DFT results

When CrMnO2F2 [Cmmm] is calculated with LDA, the density of states within about 0.4 eV of the Fermi energy is 0.305 states/eV per atom, the spin polarization P close to the Fermi level is 97.57 % and the largest atomic spin magnetic moment is 4.045 μB.

We ran LDA on hexagonal Cu2Co5Ru [P-6m2] and found that its density of states within about 0.4 eV of the Fermi energy is 1.128 states/eV per atom, its spin polarization P close to the Fermi level is -22.87 % and its largest atomic spin magnetic moment is 1.517 μB.